Simulation summary

Ti₂Pt₂N (space group P3̄m1, trigonal) by r2SCAN => volume 13.2 Å³ per atom
Ca₄Sb₃ (space group I4̄3d, cubic) by r2SCAN => bulk modulus 41 GPa